DFT results

PBE0-D3(BJ)//ωB97X-D3(BJ) gives the gas-phase ion-pair formation e⁻ + Si(tBu)F2 → Si(tBu)F⁺ + F⁻ + e⁻ (remark: not checked against measurements) a reaction threshold energy from thermochemistry at 0 K of 9.88 eV.
r2SCAN gives cubic indium phosphide (space group F-43m) (under a constant hydrostatic tension of 2 GPa, in tension along [111], other stresses relaxed, stress and strain counted from the hydrostatic state) a d_min(In–P) at peak stress (neighbor pairs of the unstrained lattice) of 2.6 Å and a maximum In–P bond length at peak stress (bonds as defined in the unstrained crystal) of 2.96 Å.
transition-state theory on ωB97M-V//r2SCAN+rVV10 gives the reaction [C4H12NSi]* + Ru(cymene)(chd) → [C4H12NSi]Ru(cymene)* + chd (Ru(cymene)(chd) = (1,3-cyclohexadiene)(p-cymene)ruthenium) at a full inhibitor layer of bis(dimethylamino)dimethylsilane (bound by SiMe2(NMe2)2 + H* → SiC4H12N* + C2H7N; 2.1 per nm²) on a-SiO2 with a surface OH coverage of 4.1 per nm² (1.45 nm² cell, gas at 10 Pa) (remark: not checked against measurements; a spectator ligand has slipped on or left its metal; no saddle was found; one patch of a glass that a learned potential made; the products lie above the transition state; the slab has a lower form; with estimated vibrations) a log10(net TOF / s⁻¹) at 150 °C, without competing reactions of -30.5, a log10(net TOF / s⁻¹) at 250 °C, without competing reactions of -24.7 and a log10(net TOF / s⁻¹) at 350 °C, without competing reactions of -20.8.
HSE06 on r2SCAN geometries predicts that a Zn atom (bonded to 4 O at 1.95 to 2.12 Å) in amorphous Ga-Zn mixed oxide with a molar Ga-to-Zn ratio of 1:5 (defect-free, quenched sample 2) (remark: such values missed their lab check; a learned potential made the glass) has a ⁶⁷Zn quadrupolar coupling constant C_Q of -20.3 MHz.
PBE0-D3(BJ)/SMD//B3LYP-D4 predicts that HCl-mediated Ge–Te bond scission in the GeTe model cluster GeH2(OH)-TeGeH3 in water (3 further explicit waters, etchant at 1 mol/L, its parts already together, direct path with no adduct) (remark: this method missed its lab check; the change with temperature is unreliable) has a log10 of the Eyring rate constant per bond (s⁻¹) at 80 °C and 1 M preassociated etchant of 3.7.
r2SCAN+rVV10 predicts that O-doped wurtzite Al0.75Sc0.25N with O on 6.25% of anion sites and charge-compensating vacancies on 2.08% of cation sites (stress-free, one quasi-random Al35Sc12N45O3 cell) has an effective coordination of O atoms of 2.8 and a mean O bond length of 1.873 Å.
rev-vdW-DF2//r2SCAN+rVV10 predicts that the reaction Al (adatom) + Ga (top layer) → Al (top layer) + Ga (adatom) (an adatom's exchange into the top layer) on clean (110) surface of GaSb (1.58 nm² cell) (remark: not checked against measurements; its electronic state is in doubt) has an activation energy Ea of 0.57 eV and a ΔE‡_rev (referenced to an intermediate) of 0.95 eV.
B2GP-PLYP-D3(BJ)//ωB97X-D3(BJ) predicts that the dissociative (e, 2e) ionisation of an isolated In(allyl) molecule into a singly charged indium cation and neutral allyl (remark: not checked against measurements; a structure keeps a stray imaginary mode) has a reaction threshold energy from thermochemistry at 0 K of 7.71 eV.
PW6B95-D3(BJ)//ωB97X-D3(BJ) gives the reactant complex of the gas-phase abstraction Ir(acac)(CO)2 + NH2 → Ir(CH3C(O)CHC(CH2)O)(CO)2 + NH3 (doublet; acac: acetylacetonate) (remark: not checked against measurements) an enthalpy at 298 K with respect to the infinitely separated reactants of -10.8 kJ/mol.
r2SCAN with semicore states gives an O atom (bonded to 3 In at 2.05 to 2.25 Å) in In2O3 in the amorphous state (defect-free, quenched sample 4) (remark: such values missed their lab check; a learned potential made the glass) an oxygen-17 quadrupolar coupling C_Q of 3.96 MHz.
r2SCAN with HSE06 band edges gives a Zr atom occupying a W lattice site (Zr_W) in monoclinic tungsten trioxide (space group P21/c) a zero-phonon transition energy for electron capture by the q = -1 defect of 2.12 eV, an E_rel (e⁻ capture at q = -1) of 1.19 eV, a mean phonon energy ħω for electron capture at q = -1 of 56 meV, a Huang–Rhys factor (lower bound) for electron capture in the -1 charge state of 21.4, a classical barrier for electron capture by multiphonon emission at a center of charge -1 of 0.18 eV and a FWHM at 300 K of the luminescence from electron capture by a centre of charge -1 of 0.68 eV.
scalar-relativistic r2SCAN predicts that an isolated pair of neutral P and Sb atoms (lowest electronic state found, positive if the Sb end is positive) (remark: the basis may hold a barely bound electron too tightly) has a net electric dipole at a pair distance of 0.4 Å of -1.92 D.
HSE06 predicts that an O vacancy near the interface of orthorhombic Hf0.5Zr0.5O2(100) on amorphous SiO2 (1.8 Å into the orthorhombic Hf0.5Zr0.5O2 from interface 2, at a site bonded to 1 Hf + 2 Zr) (remark: one site in one model; this method missed its lab check) has a position of the +1/0 level above the valence-band top of orthorhombic Hf0.5Zr0.5O2 of 4.03 eV, a transition level below conduction band of orthorhombic Hf0.5Zr0.5O2 (+1/0) of 1.54 eV, an ε(+1/0) − E_VBM, a-SiO2 of 4.46 eV, a trap depth below the conduction band of amorphous SiO2, +1/0 transition of 3.02 eV, a position of the 0/-2 level above the valence-band top of orthorhombic Hf0.5Zr0.5O2 of 4.96 eV and a transition level below conduction band of orthorhombic Hf0.5Zr0.5O2 (0/-2) of 0.60 eV.
B3LYP-D4/C-PCM with no outer waters predicts that [Cu(NO3)2(H2O)2]⁻(aq) (tetrahedral, singlet, ligand bound by 2 O; ligand, in any protonation state: nitrate) has a r(Cu–O_lig) of 2.114 Å and a copper–water bond length of 2.145 Å.
ωB97M-V//ωB97X-D3(BJ) predicts that Cl atom loss from gaseous LaCl3(AsH3) to form LaCl2(AsH3) (remark: not checked against measurements) has a BDE(0 K) of 5.58 eV.
r2SCAN ΔSCF gives an In atom (neighbours O at 2.11, 2.12, 2.17, 2.34 and 2.39 Å; H at 1.89 Å; nearest metal Zn at 2.94 Å; 1.89 Å from the defect) at interstitial H (charge -1; as H on metal; nearest metals In at 1.9 Å, In at 2.0 Å, In at 2.2 Å, Zn at 2.9 Å and Ga at 3.2 Å) in amorphous 2:2:1 indium-gallium-zinc oxide (remark: not checked against measurements; a learned potential made the glass; usually not the lowest form at this charge; without the cell's charged background, about 0.2 eV higher per unit of positive charge) an In 3d core-level shift (CLS) from the mean In binding energy in the pristine film of -0.13 eV.
rev-vdW-DF2 gives cleavage of COOH* into CO* and OH* on MnP-type RhSi(011) terminated by Si (axis convention b < a < c) (remark: the saddle is mainly another motion than the bond's breaking) a C–O distance in the transition state, breaking bond of 1.39 Å, a rigid-slab imaginary frequency at the first-order saddle point, given as a positive number of 88 cm-1, a net Bader charge of the adsorbate at the transition state of -0.36 e and a ZPE(TS) − ZPE(reactant state) of -0.04 eV.
a collision-limit estimate on ωB97M-V//PBE0-D3(BJ) predicts that the gas-phase reaction La(dmp)3 → La(dmp)2 + dmp (dmp: 3-dimethylaminopropyl) (remark: not checked against measurements; the functionals disagree widely) has an upper-bound log10 k(p→∞) at 200 °C, with k in s⁻¹ of -15.4, an upper-bound log10 k(p→∞) at 300 °C, with k in s⁻¹ of -8.9 and an upper-bound log10 k(p→∞) at 400 °C, with k in s⁻¹ of -4.3.
r2SCAN ΔSCF on r2SCAN+rVV10 geometries gives a surface Ru atom (bonded to 6 Al and 4 Ru, and to Cl of the adsorbate; 0.1 Å above the adsorbate-free surface's top heavy atom; one of 2 alike) beside reacted SiCl2 (split into ClSi (on Al and Ru) and Cl (on Al and Ru)) on clean RuAl(110) (coverage 1.00 per nm²) (remark: its lab check passed, but had no case like this; other products may be lower) a Ru 3d5/2 binding energy shift relative to the substrate peak of -0.02 eV, an initial-state contribution to the substrate-referenced ruthenium 3d5/2 binding-energy shift of 0.11 eV and a Ru 3d5/2 XPS shift due to final-state effects, measured from the substrate's own peak of -0.13 eV.
HSE06 gives a vacant O site next to an Al atom occupying a Ti lattice site (Va_O–Al_Ti) in rutile (titanium dioxide) (charge 0, spin 1/2, about C1 symmetry, nucleus: O with 1 Al at 1.76 Å and 2 Ti at 1.84 to 2.01 Å, 2.01 Å from the atom with the most spin) a ¹⁷O HFC principal value Aii (lowest in magnitude) of 1.88 MHz, an intermediate-magnitude principal value of the ¹⁷O hyperfine tensor of 5.04 MHz, an oxygen-17 hyperfine interaction tensor eigenvalue farthest from zero of 6.59 MHz and a core contribution to the ¹⁷O Fermi contact term of -0.28 MHz.
RPBE//r2SCAN+rVV10 predicts that the reaction ZrCl4 → ZrCl3* + Cl* (dissociative adsorption) on clean monoclinic HfO2(-111) (1.31 nm² cell) (remark: r2SCAN+rVV10 missed its lab check on barriers) has an Ea (relative to the adsorbed state) of 0.50 eV, a saddle-point energy relative to the separated reactants of -0.55 eV and a reverse activation energy of 0.19 eV.
rev-vdW-DF2 predicts that the reaction CH2OH* → CH2* + OH* on Si-terminated IrSi(011) (axes b < a < c) (remark: this method missed its lab check) has a barrier height from the adsorbed reactant to the transition state of 0.10 eV.
optB88-vdW//rev-vdW-DF2 predicts that SiH3OCH(CH3)2 on the Si-terminated C49-TiSi2(021) surface (a < c < b) (remark: the same calculation in rev-vdW-DF2 missed its lab check) has an E_ads (negative if bound) of -0.67 eV and an E_f (vs. CH4(g), H2O(g), SiH4(g), H2(g)) of 0.70 eV.
ωB97M-V/SMD//B3LYP-D4 gives HF2⁻-mediated Hf–O bond scission in the HfO2 model cluster Hf(OH)3-OHf(OH)3 in water (1 further explicit water, etchant at 1 mol/L, a path on which the metal first binds the new group) (remark: this method missed its lab check; includes the metal's uptake of water; the metal may hold too few waters; with so few waters the separated reactants lie too high, so the etchant seems too reactive; forms with a further bridge, which can be much lower, were left out) a ΔG(separated reactants → reactant complex) at 25 °C of -7.2 kJ/mol, a relative free energy ΔG of IM1 at 25 °C (bond still intact, new ligand other than water at the metal centre, separated reactants taken as zero) of -76.0 kJ/mol, a free energy of the second transition state (formation of the Hf–F bond) relative to the isolated reactants at 25 °C of -53.3 kJ/mol, a G(INT2) − G(separated reactants) at 25 °C (bond intact, new non-aqua ligand on the metal) of -136.9 kJ/mol, a free energy of the third activated complex (H transfer) relative to the sum of the individual reactant free energies at 25 °C of -84.3 kJ/mol and a free energy of intermediate 3 with respect to the isolated reactants at 25 °C (bond not yet cleaved, metal bearing a new group other than water) of -145.9 kJ/mol.
PBEsol gives a vacant Si site (Va_Si) in alpha-molybdenum disilicide (remark: not checked against measurements) a formation energy relative to the unstrained crystal at -1.5% hydrostatic volume strain of -72 meV, a formation energy relative to the unstrained crystal at +1.5% hydrostatic volume strain of 63 meV, a strain-induced change in formation energy, (001) biaxial strain of -2% of -571 meV, a strain-induced change in formation energy, (001) biaxial strain of +2% of 428 meV, a ΔE^f (σ ∥ [100], ε = -1%) of -118 meV and a ΔE^f (σ ∥ [100], ε = +1%) of 68 meV.
r2SCAN+rVV10//rev-vdW-DF2 gives CH3NH adsorbed on the Ir(111) surface (remark: the same calculation in rev-vdW-DF2 missed its lab check) a formation energy taking CH4(g), NH3(g) and H2(g) as reference states of 0.28 eV.
HSE06 (relaxed in HSE06) + transition-state theory with r2SCAN prefactors gives H_i in a-In-Ga-Zn-O (In:Ga:Zn = 1:2:1) (mean over samples) (remark: a learned potential made the glass; the activation energy is too high, to judge by measurements) a common logarithm of the defect's effective diffusion coefficient in cm² s⁻¹, 100 °C, EF = EC, trapping at charge -1 included of -19.1, a common logarithm of the defect's effective diffusion coefficient in cm² s⁻¹, 200 °C, EF = EC, trapping at charge -1 included of -15.3, a common logarithm of the defect's effective diffusion coefficient in cm² s⁻¹, 300 °C, EF = EC, trapping at charge -1 included of -12.9 and a common logarithm of the defect's effective diffusion coefficient in cm² s⁻¹, 400 °C, EF = EC, trapping at charge -1 included of -11.2.
harmonic transition-state theory on rev-vdW-DF2 gives the decomposition of surface-bound SiI2CH3 to surface-bound CH3 and SiI2 on silicon-terminated NbSi2(10-12) (remark: this method missed its lab check on barriers) a log10(k1/s⁻¹), forward step, T = 200 °C of 0.6, a log10(k1/s⁻¹), forward step, T = 300 °C of 2.7 and a log10(k1/s⁻¹), forward step, T = 400 °C of 4.1.
HISS predicts that oxygen vacancy near the a-HfO2/a-In3GaZn2O8 interface (0.5 Å into the amorphous In3GaZn2O8 from interface 1, total charge +1, reaction: H in the O vacancy → the vacancy + H on a nearby anion) (remark: one path at one site in one model; not checked against measurements) has an activation barrier in the forward direction of 1.56 eV.
rev-vdW-DF2 predicts that CH2C(CH)N adsorbed on Mo(111) has a shortest C–Mo bond length between adsorbate and surface of 2.20 Å, a shortest N–Mo bond length between adsorbate and surface of 2.15 Å, a longest carbon-hydrogen bond length in the adsorbate of 1.11 Å, a longest C-C bond length in the adsorbate of 1.45 Å and a d(C–N) in the adsorbate of 1.41 Å.
HSE06 on r2SCAN geometries gives an O atom (bonded to 3 In and 1 Zn; 3.70 Å from the defect) at an O vacancy (charge +2; the missing O was bonded to 1 In and 3 Zn; nearest metals Zn at 2.0 Å, Zn at 2.3 Å, In at 2.6 Å, Zn at 2.7 Å and Zn at 3.3 Å) in amorphous In-Zn mixed oxide with a molar In-to-Zn ratio of 1:3 (remark: such values missed their lab check; a learned potential made the glass) an oxygen-17 quadrupolar coupling C_Q of 2.71 MHz.
HSE06 gives a Si DB backed by three N atoms near the interface of Si3N4 with the polar faces of GaN (5.1 Å into the amorphous Si3N4 from interface 2, the N face, (000-1), of GaN against Si3N4, total charge +1, reaction: Si-H + H on an anion → bare Si + H2) (remark: one path at one site in one model; the H2 is bound to the site; not checked against measurements) an activation barrier in the forward direction of 2.10 eV, a reverse activation energy of 0.08 eV and a ΔE = E_final − E_initial of 2.02 eV.